Formula & Theory & Lattice constant a [Å] & Lattice constant c [Å] & Density [g/cm³] & Mean distance to the nearest neighbour [Å] & expt. \\
\hline
NiAs-type TiS & DFT (PBEsol) & 3.207 & 6.407 & 4.651 & 2.448 & a = 3.299, c = 6.38 Å (NiAs type), density 4.57 g/cm³ (x-ray) \\